- TiZrV2N4 (P3m1, #156): PET-OMat-S (machine-learned potential) elastic stiffness constant C44 98.10 GPa, Poisson's ratio (Hill) 0.334
- Li7O2I3 (I4/mmm, #139): PET-OMat-S (machine-learned potential) elastic stiffness constant C44 5.24 GPa, Poisson's ratio (Hill) 0.258, vL (polycrystal) 3.058 km/s, speed of sound (shear waves, polycrystal) 1.748 km/s, elastic-constant Debye temperature TD 222.9 K